C [Fd3̄m, No. 227], Si_{C}–Mg_{C} center, charge +1, spin 1/2, about Cs symmetry, nucleus: Si with 3 C at 1.82 Å and 1 Mg at 2.23 Å, part of the defect, 2.38 Å from the atom with the most spin by r2SCAN on HSE06 geometries (remark: probably depends on the cell's size; the isotropic part lacks core polarization) => ²⁹Si isotropic hyperfine coupling constant 33.9 MHz, anisotropic ²⁹Si hyperfine constant b (A∥ = a + 2b) 1.70 MHz
α-quartz SiO2 [P3221], Ga on Si's site next to Ge on Si's site, charge +1, spin 1, about C1 symmetry, nucleus: Si with 4 O at 1.58 to 1.70 Å, 3.57 Å from the atom with the most spin by r2SCAN on HSE06 geometries (remark: the isotropic part lacks core polarization) => ²⁹Si isotropic hyperfine coupling constant 14.6 MHz, anisotropic ²⁹Si hyperfine constant b (A∥ = a + 2b) 0.27 MHz
wurtzite AlN [P63mc], Si on Al's site next to a vacancy of N, charge +1, spin 1/2, about Cs symmetry, nucleus: Si with 3 N at 1.79 to 1.80 Å, part of the defect and with the most spin by DD-PBE0 on HSE06 geometries (remark: the isotropic part lacks core polarization) => ²⁹Si isotropic hyperfine coupling constant -682 MHz, anisotropic ²⁹Si hyperfine constant b (A∥ = a + 2b) -39.6 MHz
4H-SiC, complex of a vanadium-on-silicon substitution and an arsenic-on-silicon substitution, 4H polytype, charge +1, spin 1/2, on the hexagonal site of Si and the quasi-cubic site of Si, about Cs symmetry, nucleus: Si with 4 C at 1.87 to 1.89 Å, 3.11 Å from the atom with the most spin, mean of 2 alike by DD-PBE0 on HSE06 geometries (remark: the isotropic part lacks core polarization) => ²⁹Si isotropic hyperfine coupling constant -10.9 MHz, anisotropic ²⁹Si hyperfine constant b (A∥ = a + 2b) -0.79 MHz
zinc-blende SiGe [F-43m], Ni on Si's site, an ordered alloy, charge +1, spin 1/2, about C3v symmetry, nucleus: Si with 4 Ge at 2.40 Å, 7.84 Å from the atom with the most spin, mean of 3 alike by DD-PBE0 on HSE06 geometries (remark: sensitive to the k-mesh; the isotropic part lacks core polarization) => ²⁹Si isotropic hyperfine coupling constant -4.25 MHz, anisotropic ²⁹Si hyperfine constant b (A∥ = a + 2b) -1.38 MHz
diamond cubic Si [Fd3̄m, No. 227], Tiᵢ center, charge 0, spin 1, about C3v symmetry, nucleus: Si with 4 Si at 2.33 to 2.41 Å and 1 Ti at 2.47 Å, 2.47 Å from the atom with the most spin, mean of 3 alike by r2SCAN on HSE06 geometries (remark: the ground state is unsure; rough, as it's sensitive to the k-mesh; the isotropic part lacks core polarization) => ²⁹Si isotropic hyperfine coupling constant 10.3 MHz, anisotropic ²⁹Si hyperfine constant b (A∥ = a + 2b) -1.50 MHz
HfSiO4 [I41/amd], Sn on Hf's site, charge -1, spin 1/2, about D2d symmetry, nucleus: Si with 4 O at 1.61 to 1.63 Å, 3.65 Å from the atom with the most spin, mean of 4 alike by PBEsol on HSE06 geometries (remark: this charge is never the stable one; the isotropic part lacks core polarization) => ²⁹Si isotropic hyperfine coupling constant -17.8 MHz, anisotropic ²⁹Si hyperfine constant b (A∥ = a + 2b) -1.39 MHz
beta-Si3N4 [P63/m], Ge on Si's site next to Ge on Si's site, charge -1, spin 1/2, about C1 symmetry, nucleus: Si with 4 N at 1.73 to 1.74 Å, 4.51 Å from the atom with the most spin by DD-PBE0 on HSE06 geometries (remark: this charge is never the stable one; the isotropic part lacks core polarization) => ²⁹Si isotropic hyperfine coupling constant -20.5 MHz, anisotropic ²⁹Si hyperfine constant b (A∥ = a + 2b) -1.03 MHz